Simulation summary

Calculations on an interstitial N2 molecule in amorphous In2O3 (Fermi level at the conduction band minimum, against N2 gas) with HISS (remark: a learned potential made the glass; not checked against measurements; without dispersion) yield a standard deviation of the formation energy across sites adjacent to voids in charge state 0 of 0.24 eV.
With CCSD(T)//ωB97X-D3(BJ), we obtain for ion-pair production in the gas phase (e + VBr4 → VBr3⁺ + Br⁻ + e) (remark: not checked against measurements; some of this molecule's thresholds have a large triples correction) a thermodynamic threshold (T = 0 K) of 8.03 eV.
With CCSD(T)//ωB97X-D3(BJ), we obtain for the gas-phase dissociative electron attachment e⁻ + As(O)H2 → AsH2⁻ + O (remark: not checked against measurements) a thermodynamic threshold (T = 0 K) of 2.06 eV.
Calculations on intermetallic Mg2Ga (No. 190) (structure optimized with r2SCAN) with r2SCAN with spin–orbit coupling yield a ballistic conductance per unit area across the (0001) plane of 0.429 ×10¹⁵ S/m², a ballistic conductance per unit area across the (10-10) plane of 0.304 ×10¹⁵ S/m², a ballistic conductance per unit area across the (11-20) plane of 0.302 ×10¹⁵ S/m² and a ballistic conductance per unit area across the (10-11) plane of 0.393 ×10¹⁵ S/m².
With transition-state theory on HSE06-D3(BJ)//r2SCAN+rVV10, we obtain for the reaction C3H9OSi* + H2O → C3H10OSi + OH* at a full inhibitor layer of (dimethylamino)trimethylsilane (bound by SiMe3(NMe2) + H* → SiC3H9* + C2H7N; 3.0 per nm²) on hydroxylated ZrO2(-111) in the monoclinic phase, with 4.5 bridging OH/nm² (10 Pa gas pressure, 1.33 nm² cell) (remark: r2SCAN+rVV10 missed its lab check on layers' densities and losses; a higher saddle may lie on the way) an Arrhenius activation energy for reaction from the adsorbed state (250 °C) of 0.85 eV, a log10 k_fwd (k_fwd in s⁻¹, adsorbed reactant) at 250 °C of 4.0, a lg(k_rev/s⁻¹), T = 250 °C of 11.5 and a log10 of the reactive sticking probability at 250 °C of -6.6.
Calculations on Hg_{Hf} in monoclinic hafnium oxide (No. 14) (N↑ − N↓ equivalent to 1 μB at q = -1 and 0 μB at q = -2) with HISS yield a generalised configuration coordinate offset ΔQ between the -1 and -2 charge states of 3.20 amu^½ Å and a largest atom displacement on changing charge state, -1/-2 of 0.16 Å.
Calculations on the RuH⁺ + H + 2e⁻ channel in electron ionization of gaseous RuH2 with CCSD(T)//ωB97X-D3(BJ) (remark: not checked against measurements; a ground state's spin is unsure) yield a thermodynamic threshold (T = 0 K) of 10.78 eV.
Calculations on (cyclopentadienyl)tris(dimethylamido)hafnium adsorbed on a full inhibitor layer of butylamine (bound by BuNH2 → C4H11N*; 1.7 per nm²), less one molecule per cell, on amorphous Si3N4 with 4.3 NH2 and 4.3 NH per 100 Å² of surface (10 Pa gas pressure, 1.16 nm² cell) with transition-state theory on optB88-vdW//r2SCAN+rVV10 (remark: not checked against measurements; one patch of a glass that a learned potential made; the slab has a lower form; with estimated vibrations) yield a log10(equilibrium coverage) of the molecularly adsorbed species at 250 °C, as a fraction of sites and with reactions neglected of -2.1.
With ωB97M-V//ωB97X-D3(BJ), we obtain for the gas-phase dissociation HfCpCl3⁺ → HfCl3 + Cp⁺ (remark: not checked against measurements) a D(0 K) of 3.55 eV.
Calculations on the reaction Mo(C6H6)(C6H6·H)* + H2 → MoH(C6H6)(C6H6·H)* + H* (with that H on an atom that held the fragment, and then MoC12H14 leaves to the gas) on amorphous SiO2 with 4.1 OH per nm², carrying the product of O-H* + Mo(C6H6)2 → O-Mo(C6H6)(C6H6·H)* (10 Pa gas pressure, 1.45 nm² cell) with transition-state theory on rev-vdW-DF2//r2SCAN+rVV10 (remark: not checked against measurements; a lower path may exist; an upper limit; one patch of a glass that a learned potential made; the precursor's own reaction is doubtful; the slab has a lower form; with estimated vibrations) yield a log₁₀ of the net reaction rate per surface site (s⁻¹) at 150 °C, side reactions ignored of -5.2, a log₁₀ of the net reaction rate per surface site (s⁻¹) at 250 °C, side reactions ignored of -3.1, a log₁₀ of the net reaction rate per surface site (s⁻¹) at 350 °C, side reactions ignored of -2.0 and a log₁₀ of the net reaction rate per surface site (s⁻¹) at 450 °C, side reactions ignored of -1.2.
With LAK on r2SCAN geometries, we obtain for an In atom (bonded to 6 O at 2.12 to 2.26 Å) in a-In–Ga–Zn–O with cation ratio In:Ga:Zn = 5:1:6 (undefected host, quenched structure no. 4) (remark: such values missed their lab check, which had only other elements; a learned potential made the glass) a ¹¹⁵In quadrupolar coupling constant C_Q of -166 MHz.
Calculations on O on Se's site in As2Se3 (C2/m) (on the 4i site with 3 As neighbours at a mean 2.64 Å) with r2SCAN+rVV10 with HSE06 band edges (remark: this method missed its lab check on levels) yield a zero-phonon line for electron capture in charge state -1 of 0.75 eV.
With r2SCAN+rVV10, we obtain for adsorption system of C2H6 on hydroxylated Al2O3(0001) (α phase), 15.3 bridging OH nm^-2 (intact molecule, surface coverage 0.73 nm^-2) a minimum non-bonding separation of adsorbate H from surface O of 2.55 Å, a largest C-H bond length change, adsorbed minus free molecule of 0.004 Å and a largest change in C–C bond distance upon adsorption of 0.002 Å.
With r2SCAN+rVV10, we obtain for Bi-doped tetragonal (P42/nmc) HfO2 with Bi on 6.25% of cation sites and compensating vacancies on 1.56% of O sites (relaxed lattice parameters and positions (zero stress), one Hf30Bi2O63 SQS, no configurational averaging) (remark: the tetragonal cell is distorted, and is tetragonal only on average) an average effective coordination number of Bi of 6.5, a mean interatomic distance from Bi to its bonded neighbors of 2.334 Å, an average effective coordination number of Hf of 6.6, a mean interatomic distance from Hf to its bonded neighbors of 2.133 Å, an average effective coordination number of O of 3.4 and a mean interatomic distance from O to its bonded neighbors of 2.141 Å.
Calculations on O-vacancy defect in an a-Ga-Zn-O film composition of Ga:Zn = 1:1 (atomic) (162-atom model no. 4) with HSE06 + transition-state theory with r2SCAN prefactors (remark: a learned potential made the glass; not checked against measurements; corrected for the glass's own relaxation) yield an activation energy of the defect diffusion coefficient, charge +2, 100–400 °C of 1.78 eV and an Arrhenius pre-exponential of the diffusivity as log10(D_0 in cm²/s), q = +2, T = 100–400 °C of -1.9.
With TASK on r2SCAN geometries, we obtain for In2O3 (Ia-3) at a substitutional Sn doping level of 1.9×10²¹/cm³ (6.25% of In positions) (neutral dopants periodically arranged on sites of symmetry -3 with 6-fold oxygen coordination, undoped lattice constants from r2SCAN, SOC omitted) (remark: the same calculation in HSE06 missed its lab check; another form is close in energy, and other methods may prefer it) a Fermi level with the valence band maximum set to zero of 4.122 eV, an optical band gap widening of 1.487 eV, an optical effective mass of electrons m*_opt of 0.459 m_0 and an unscreened Drude plasma energy of 2.39 eV.
With PBEsol, we obtain for the band of the bend of SiH bonded to three Si (mixed with the symmetric Si-C stretch of CH3 bonded to Si; 9 modes per cell) at the reacting site after the step Si-H* + SiMe3(NMe2) → Si-SiMe3* + HNMe2 on Si(111), with one H on each top Si atom (1.2 nm² cell) (remark: the product may have lower forms) an intensity-weighted average harmonic wavenumber of 599 cm^-1.
Calculations on an isolated pair of neutral Cr and W atoms (lowest electronic state found, head-on collision, by centre-of-mass energy) with scalar-relativistic r2SCAN (remark: not checked against measurements; lacks spin-orbit coupling, which matters here) yield a closest-approach distance at 1 eV of 1.595 Å, a closest-approach distance at 3 eV of 1.524 Å, a closest-approach distance at 10 eV of 1.398 Å, a closest-approach distance at 30 eV of 1.241 Å and a closest-approach distance at 100 eV of 1.034 Å.
Calculations on an In atom (bonded to 4 O and 1 H; to 5 O without the defect; 1.82 Å from the defect) at interstitial H (charge -1; as H on metal; nearest metals Zn at 1.6 Å, In at 1.8 Å, In at 3.0 Å, Ga at 3.2 Å and In at 3.2 Å) in a-In–Ga–Zn–O with cation ratio In:Ga:Zn = 4:1:1 with HSE06 on r2SCAN geometries (remark: such values missed their lab check, which had only other elements; a learned potential made the glass; usually not the lowest form at this charge) yield a ¹¹⁵In quadrupolar coupling constant C_Q of -367 MHz.
With scalar-relativistic ωB97M-V, we obtain for the Ag + Ba system (two neutral atoms in free space) (lowest-energy state found, with respect to the isolated atoms) (remark: not checked against measurements) a two-body interaction energy at 0.8 Å separation of 720.0 eV, a two-body interaction energy at 0.9 Å separation of 453.3 eV, a two-body interaction energy at 1 Å separation of 284.1 eV, a two-body interaction energy at 1.1 Å separation of 179.2 eV, a two-body interaction energy at 1.2 Å separation of 114.8 eV and a two-body interaction energy at 1.3 Å separation of 74.78 eV.
With r2SCAN + Boltzmann transport with a constant mean free path, we obtain for LaRhIn2 (Cmcm) (r2SCAN structure, axes a < c < b) (remark: this method missed its lab check; the bands' parts of the mean Hall coefficient nearly cancel, so unequal scattering could change even its sign) an ordinary Hall coefficient R_0 at 295 K in a weak field parallel to a (negative for electron-like carriers) of -2.86 ×10⁻¹⁰ m³/C, an initial slope dρ_H/dB of the ordinary Hall resistivity for B ∥ b at 295 K (negative if electron-like) of 4.93 ×10⁻¹⁰ m³/C, a low-field ordinary R_H (295 K, H ∥ c) of 1.80 ×10⁻¹⁰ m³/C and an ordinary Hall effect (OHE) coefficient averaged over orientations at 295 K (weak field, negative for electrons) of 1.29 ×10⁻¹⁰ m³/C.
Calculations on one Sn atom on free-standing monolayer 1H-MoSe2 with a vacancy of one Mo and three of its Se neighbours (cut from the upper face) with r2SCAN+rVV10 (remark: this method missed its lab check) yield a −ΔE_ads at the most stable site, relative to the free atom of 3.28 eV, an E_f at the lowest-energy site (μ_Sn = bulk Sn) of 0.11 eV and a ΔE_min (ref. adatom on pristine sheet) of -2.16 eV.
With scalar-relativistic ωB97M-V, we obtain for the La + Hf system (two neutral atoms in free space) (lowest electronic state found, unrestricted calculation) (remark: unlike r2SCAN's) a net number of unpaired electrons at 0.7 Å of 3.
Calculations on Al-substituted wurtzite ZnO (cation-site fraction 8.33%) with compensating cation vacancies (cation-site fraction 4.17%) (relaxed lattice parameters and positions (zero stress), one Zn42Al4O48 SQS, no configurational averaging) with LDA (remark: not checked against measurements) yield an a lattice parameter of 3.179 Å and a c-axis lattice parameter of 5.112 Å.